Calculated properties

gamma-aluminium oxide hydroxide (Cmc2₁, No. 36), scheme: MBD-FI, parts: layers by HSE06+MBD-FI (on r2SCAN+rVV10's structures) => interlayer binding energy (HSE06+MBD-FI) 55.3 meV/Å²
divanadium pentoxide (V₂O₅) (C2/m, No. 12), scheme: MBD-FI, parts: layers by HSE06+MBD-FI (on r2SCAN+D4's structures) => interlayer binding energy (HSE06+MBD-FI) 14.1 meV/Å²
Nb₃Si₂Se₄S₂F₆ (P3, No. 143), scheme: MBD-FI, parts: layers by HSE06+MBD-FI => interlayer binding energy (HSE06+MBD-FI) 7.8 meV/Å²
LiSbSeS (Pnma, No. 62), scheme: MBD-FI, parts: layers by HSE06+MBD-FI (on r2SCAN+rVV10's structures) (remark: unreliable with an alkali metal) => interlayer binding energy (HSE06+MBD-FI) 59.2 meV/Å²